Computed values

| compound | system | theory | remark | E$_{final}$ − E$_{initial}$ (relaxed slab + outgoing species at rest vs. untouched slab + free projectile) [eV] |
|---|---|---|---|---|
| p(2×2)-reconstructed Si(100) (initially bare, buckled dimers) after an uptake of 10.2 Cl atoms nm⁻² | one impact of a neutral 25 eV Ar atom, incident along the normal, aimed at a point 0.1 Å from the highest atom, which is Cl, on a line that passes 0.10 Å from Cl 1.0 Å above the top and 1.68 Å from Si at the top, slab at 0 K | r2SCAN+rVV10 on r2SCAN geometries | not checked against measurements; a longer run might end differently; one trajectory, not a mean | 3.69 |